Simulation summary

LiAg2 in P-3m1, trigonal by PET-OMAD-S (machine-learned potential) → mean atomic volume 16.0 Å³/atom
β-NiGa, (110) plane strained biaxially by -3%, remaining dimensions unchanged by GGA-PBE → average DOS within approximately ±0.2 eV of the Fermi level 0.397 states/eV per atom, Fermi velocity averaged over the Fermi surface 7.631 10⁵ m/s